First-principles data

Crystal  System  Method  Remark  Result
hydrogen-covered silicon (001)-2×1 surface with its in-plane lattice parameter changed by +1.5%  reaction Si2H6(g) + H* → SiH3* + SiH4(g) (exchange with a surface group; the molecule's Si atom gives one of its own H atoms to the leaving group, and takes the surface's) at a surface Si atom, 2.44 nm² simulation cell  transition-state theory on ωB97M-V//r2SCAN+rVV10  not checked against measurements  base-10 logarithm of the rate constant (s⁻¹) at 800 °C, with the adsorbed state as the initial state 3.7; base-10 logarithm of the rate constant (s⁻¹) at 1000 °C, with the adsorbed state as the initial state 5.1
Si0.5Ge0.5(100)-(2×1), with one H on each dimer atom  etch step (*Ge)2Ge(OH)2 + H2O(g) + H2O(g) → (*Ge)Ge(OH)3 + *GeH + H2O(g) (H2O breaking the Ge-Ge back bond, with a second H2O as the proton's relay; once the site has reacted with 1 H2O), 1.22 nm² cell  transition-state theory on ωB97M-V//r2SCAN+rVV10 with a CCSD(T) cluster correction  r2SCAN+rVV10 missed its lab check on barriers; a lower path may exist; one random arrangement of the alloy  base-10 logarithm of the forward rate constant in s⁻¹ at 25 °C, with the adsorbed state as the initial state -28.1; base-10 logarithm of the forward rate constant in s⁻¹ at 250 °C, with the adsorbed state as the initial state -10.9; base-10 logarithm of the forward rate constant in s⁻¹ at 600 °C, with the adsorbed state as the initial state -1.7
amorphous SiO<sub>2</sub> with 4.1 OH/nm²  reaction O-H* + (O)2SiH(NMe2)* → (O)3SiH* + HNMe2 (later ligand exchange; following O-H* + SiH(NMe2)3 → O-SiH(NMe2)2* + HNMe2 and then O-H* + O-SiH(NMe2)2* → (O)2SiH(NMe2)* + HNMe2; the grafted Si is bonded to two O of the surface), 1.45 nm² simulation cell  transition-state theory on ωB97M-V//r2SCAN+rVV10 with a CCSD(T) cluster correction  r2SCAN+rVV10 missed its lab check on barriers; may be largely strain; one patch of a glass that a learned potential made; the products lie above the transition state  common logarithm of the reaction rate constant over the barrier (s⁻¹) at T = 100 °C 2.8; common logarithm of the reaction rate constant over the barrier (s⁻¹) at T = 200 °C 4.7; common logarithm of the reaction rate constant over the barrier (s⁻¹) at T = 300 °C 5.9; common logarithm of the reaction rate constant over the barrier (s⁻¹) at T = 400 °C 6.8